DD-RSH-CAM gives the point defect Sb$_{\mathrm{S}}$ in Zn$_4$SeS$_3$ (space group P$\bar{4}$3m) (alloy with ordered site occupancies) (remark: this method missed its lab check on levels) an E$_{ZPL}$ (electron capture, initial charge 0) of 1.87 eV, a lattice reorganization energy λ (e⁻ capture, initial q = 0) of 0.48 eV, a mean phonon energy ħω for electron capture at q = 0 of 25 meV, a lower-bound estimate of the Huang–Rhys parameter S for electron trapping in charge state 0 of 19.4, a classical barrier for electron capture by multiphonon emission at a center of charge 0 of 1.00 eV and a free-to-bound emission peak (radiative electron capture, initial q = 0) of 1.39 eV. DD-RSH-CAM predicts that Ir on In's site in InAlP2 (space group P-4m2) has a zero-phonon line (ZPL) for hole capture at q = -1 of 1.40 eV, a Franck–Condon relaxation energy on hole trapping by the -1 charge state of 0.19 eV, a mean phonon energy ħω for hole capture at q = -1 of 36 meV, a lower bound on the Huang–Rhys factor S for hole capture in charge state -1 of 5.3, a ΔE$_b$ (classical, nonradiative hole capture, q = -1) of 1.92 eV and an emission maximum assuming radiative hole capture by a center of charge -1 of 1.21 eV. DFT-HSE06 gives the point defect Ag$_{\mathrm{Ga}}$ in Ga$_3$AlP$_4$ (space group P$\bar{4}$3m) (alloy with ordered site occupancies) an E$_{ZPL}$ (electron capture, initial charge -1) of 1.28 eV, a lattice reorganization energy λ (e⁻ capture, initial q = -1) of 0.18 eV, a mean phonon energy ħω for electron capture at q = -1 of 33 meV, a lower-bound estimate of the Huang–Rhys parameter S for electron trapping in charge state -1 of 5.5, a classical barrier for electron capture by multiphonon emission at a center of charge -1 of 1.65 eV and a free-to-bound emission peak (radiative electron capture, initial q = -1) of 1.10 eV. r2SCAN with HSE06 band edges + a polaron self-interaction correction predicts that the point defect Ti$_{\mathrm{Zn}}$ in inverse spinel zinc orthostannate (space group P4$_1$22) (4a site, CN = 6 (O), d$_{avg}$ = 2.13 Å) (remark: this method missed its lab check on levels) has a zero-phonon line (ZPL) for hole capture at q = +1 of 2.39 eV, a Franck–Condon relaxation energy on hole trapping by the +1 charge state of 0.74 eV, a mean phonon energy ħω for hole capture at q = +1 of 67 meV, a lower bound on the Huang–Rhys factor S for hole capture in charge state +1 of 11.1, a ΔE$_b$ (classical, nonradiative hole capture, q = +1) of 0.91 eV and a PL FWHM (300 K, hole capture, initial charge +1) of 0.57 eV.